rhombohedral KMg₂Cd₂P₃ [No. 166] by LDA -> V/N 22.7 Å^3/atom